Simulation summary

| Formula | Symmetry | Case | Method | Remark | VBM depth below vacuum [eV] |
|---|---|---|---|---|---|
| Hf2 S3 Te1 | C2/m | two-dimensional (2D) nanosheet, 1 ML | HISS+SOC | doubtful: this k-mesh is coarse for a metal | 5.6 |
| Mo1 S4 Te4 W3 | - | two-dimensional (2D) nanosheet | DFT-PBEsol | - | 5.0 |
| Ga3 In5 Se4 Te4 | Cm | two-dimensional (2D) nanosheet, 2-layer stack | DFT (LDA) | doubtful | 5.2 |
| H6 Pt1 Rb2(110) | Fm3̄m | t_film = 11.9 Å | rVV10 | - | 5.6 |
| Mo1 Se2 Te2 W1 | - | two-dimensional (2D) nanosheet | DFT (LDA) | - | 5.2 |
| Ag2 Be1 S4 Sn1(100) | I4̄2m | t_film = 10.5 Å | DFT-PBEsol | - | 5.4 |
| I5 Na4 Rb1(100) | C2/m | t_film = 13.4 Å | DFT-HSE06 | - | 6.6 |
| S1 Se3 Sn2 | Pmn2₁ | two-dimensional (2D) nanosheet, 2-layer stack | HSEsol | doubtful | 6.5 |
| thorium disulfide (ThS₂) | Fm3̄m | (311) face, t_film = 11.9 Å | HSE12s | - | 6.1 |
| Pb3S2Br2 | C2/m | (001) surface, 7.6 Å film | DFT-HSE06 | - | 6.0 |
| Hf1 S8 Sn2 Zr1 | - | slab cut parallel to the (100) plane, thickness ~12 Å, Se replacing the outermost S atoms | HISS | - | 6.6 |
| Li-aegirine (LiFeSi₂O₆) | C2/c | (110) face, t_film = 12.6 Å | DFT-HSE06 | not the ground state | 8.2 |
| Mg2HgZnS4 | P3m1 | (11-20) surface, 6.0 Å film | PBEsol+D3(BJ) | - | 5.9 |
| PbMn2Br6 | - | Cl substituting for Br (next to 3 Mn) in a sheet, 1 in 18 | HSE03 | - | 7.3 |
| Cl6 Cs2 Cu1 Mn1(100) | I4/mmm | t_film = 10.8 Å | DFT-HSE06 | - | 5.9 |
| SrGaP | Pnma | (110) surface, 7.7 Å film | DFT-HSE06 | - | 3.2 |
| zirconium germanate (ZrGeO₄) | P2₁/c | (010) face, t_film = 7.0 Å | DFT (LDA) | - | 7.7 |
| As2 B1 Rb3(110) | C2/c | t_film = 19.5 Å | DFT-r2SCAN | - | 2.8 |
| TlCl | Fm-3m | (001) surface, 9.5 Å film | DFT-HSE06 | - | 6.1 |
| Ga1 In3 P1 Sb3(112̄0) | R3m | t_film = 4.4 Å | DFT-r2SCAN | - | 5.2 |
| Cr1 Nb1 Te5(010) | P2₁/m | t_film = 5.7 Å | DFT-r2SCAN | - | 4.7 |
| germanium dioxide (GeO₂) | Pna2₁ | (010) face, t_film = 7.2 Å | DFT-HSE06 | - | 9.1 |
| Sr2RhCuO6 | - | (100) film, about 10 Å thick, with N for the outermost O | DFT-HSE06 | - | 5.0 |
| Sb2Te5 | - | neutral Sb-on-Te antisite (4-fold site) in a sheet, 35-atom cell | SOGGA | - | 4.9 |
| gallium(III) sulfide (Ga₂S₃) | Cm | (010) face, t_film = 7.3 Å | WC | doubtful: the cells may differ in a second way, such as a distortion that only some of them made, so their differences needn't come from the stated change | 6.1 |
| Hg1 P2(001) | P4₃2₁2 | t_film = 4.9 Å | DFT (LDA) | - | 4.9 |
| Bi1 O3 Sc1(010) | P2₁/c | t_film = 11.1 Å | DFT-HSE06 | - | 6.2 |
| Ge2PtS2Te2 | C2/m | sheet, 2 layers | DFT-r2SCAN | - | 5.9 |
| CsHgFCl2 | P21/m | (010) surface, 9.0 Å film | DFT-HSE06 | doubtful: the cells may differ in a second way, such as a distortion that only some of them made, so their differences needn't come from the stated change | 6.9 |
| Ag2 Ge1 Hg1 Te4(100) | I4̄2m | t_film = 9.5 Å | DFT-r2SCAN | - | 5.4 |
| Br4 Cu2 Zn1(101) | I4̄2m | t_film = 10.0 Å | DFT-HSE06 | - | 6.6 |
| Bi3InSe6 | P21/m | (010) surface, 6.2 Å film | DFT-r2SCAN | - | 5.7 |